Simulation summary

compound & space group & functional & result \\
\hline
monoclinic C12H14CaN2O8 & No. 12 & r2SCAN+rVV10 & effective electron mass in the a direction 5.1 m_e \\
TiMnP & Pnma & r2SCAN & average Bader charge of Ti 1.38 e; average Bader charge of Mn 0.25 e; average Bader charge of P -1.63 e \\
monoclinic NiP2TeO8 & No. 11 & r2SCAN+U & ⟨V_Bader⟩(Ni) 10.1 Å3; ⟨V_Bader⟩(P) 2.8 Å3; ⟨V_Bader⟩(Te) 14.5 Å3; ⟨V_Bader⟩(O) 14.4 Å3 \\
tetragonal Pt4Zr2HfSb4 & No. 121 & r2SCAN & first-order pressure coefficient of the electronic gap 29.4 meV/GPa; computed hydrostatic deformation potential of the gap (dE_g/dlnV) -3.67 eV; computed direct band gap deformation potential ∂Eg,dir/∂ln V -3.29 eV; bulk modulus B 125 GPa \\
Sr2SiO4 & P21/m & r2SCAN & electron m* (∥ b) 0.42 m_e; electron eff. mass (4° off the (100) normal) 0.49 m_e; electron effective mass at 4° from the c axis 0.53 m_e \\
tetragonal In2FeTe4 & No. 82 & r2SCAN+rVV10 & average Bader charge of Fe 0.73 e; average Bader charge of In 0.80 e; average Bader charge of Te -0.58 e \\
rhombohedral Cs2NaC2O6 & No. 166 & r2SCAN & magnetic moment at the O site 0.11 μB \\
tetragonal Ag2MgCa2 & No. 127 & r2SCAN & Fermi-level DOS projected onto Ca 3d orbitals (per eV per Ca atom) 0.49; Fermi-level DOS projected onto Ag 4d orbitals (per eV per Ag atom) 0.024 \\
orthorhombic Bi3Pd5 & No. 63 & r2SCAN & CIE L* 81; a* value 1; colour coordinate b* 3; chroma C* 3 \\
monoclinic C8H20Cl4N2Pb & No. 14 & r2SCAN+rVV10 & EFG Vzz (N) 1.49 ×10²¹ V/m²; asymmetry parameter of the electric field gradient at N 0.42; N quadrupolar coupling constant CQ (absolute value) 0.734 MHz; highest pure quadrupole resonance frequency of nitrogen 0.628 MHz; EFG Vzz (Pb) -10.7 ×10²¹ V/m²; asymmetry parameter of the electric field gradient at Pb 0.11 \\
triclinic C22H24N6O12Zn2 & No. 2 & r2SCAN+rVV10 shifted to the HSE06 gap & refractive index at 589 nm for light polarized at 24° to a 1.53; refractive index at 589 nm approximately along c* 1.84; refractive index n at 42° from [010] (λ = 589 nm) 1.87 \\
orthorhombic Pu2Rb2Br7 & No. 65 & r2SCAN+U & Js 0.31 T; spin polarization at the Fermi level 100 % \\